r2SCAN run on Ni4Pd15Pt (P4/mmm) finished: local magnetic moment on Pt = 0.30 μB
r²SCAN+U+rVV10 run on V3OI7 (No. 156) finished: local magnetic moment on V = 1.64 μB, local magnetic moment on O = -0.09 μB
r2SCAN run on SrZnIO6 (No. 149) finished: local magnetic moment on Zn = 0.14 μB, local magnetic moment on O = 0.14 μB
r2SCAN run on FePdPtAu (P4mm) finished: local magnetic moment on Fe = 3.43 μB, local magnetic moment on Pd = 0.29 μB, local magnetic moment on Pt = 0.36 μB
r²SCAN+rVV10 run on Pa2I8Cl (No. 12) finished: local magnetic moment on Pa = 0.49 μB
r2SCAN run on Hf3VPd12 (No. 123) finished: local magnetic moment on V = 1.89 μB
r²SCAN+U run on Sr6Ca2MnFe7O24 (No. 35) finished: local magnetic moment on Mn = 2.83 μB
r²SCAN+rVV10 run on Ra2US6 (P42/nmc) finished: local magnetic moment on U = 1.90 μB
r²SCAN+rVV10 run on Li2CdPuCl8 (No. 10) finished: local magnetic moment on Pu = 3.86 μB
r²SCAN+rVV10 run on K3PoS2 (No. 189) finished: local magnetic moment on Po = 0.06 μB
r²SCAN+U+rVV10 run on Rb3MnCl7 (P4/mbm) finished: local magnetic moment on Mn = 3.14 μB
r2SCAN run on BaSrCa2Au (No. 123) finished: local magnetic moment on Ba = 0.15 μB